cubic Cl6Cs2GaK in F-43m, No. 216 by PET-OMat-S (machine-learned potential) (remark: doubtful: the cell and its end members may not have kept one structure) => excess enthalpy over a mechanical mixture of Fm-3m Cs3GaCl6 and Fm-3m K3GaCl6 31.79 meV atom⁻¹